Computed values

compound, symmetry, case, theory, remark, result
monazite-type O4PbSe, -, (0 1 0) face, r2SCAN+rVV10, -, surface energy γ 0.4 J/m2
HgNa2SnTe4, I-4, (4 2 -1) face, r2SCAN+rVV10, perhaps lowered by a distortion, surface energy γ 0.3 J/m2
GeS4Si, I-4, "(1 0 0) face, slab: large", r2SCAN+rVV10, -, E_ads of CO (this calculation's functional) -0.89 eV
C2Mo5, C2/c, isolated Cd solute atom, r2SCAN meta-GGA, -, solution enthalpy ΔH_sol of cadmium 1.86 eV; Cd dissolution enthalpy under solute-saturated conditions 1.86 eV; lattice volume change per dissolved cadmium atom 4.6 Å³
Ag2CdS2Se2Si, Pc, -, r2SCAN meta-GGA, -, magnetization M 0.0 μ_B/atom
Cr5Mo4, I4/mmm, NSP calculation, r2SCAN meta-GGA, -, mean atomic volume 13 Å³ per atom
Ag6InSr2, P-3m1, compare: mixture, DFT (PBEsol), -, PBEsol equilibrium volume 22.31 Å³ per atom; energy of formation ΔEf (GGA-PBEsol) -0.217 eV atom⁻¹
AsCHf2, P63/mmc, -, r2SCAN meta-GGA, -, shear modulus μ 119 GPa; tensile modulus 293 GPa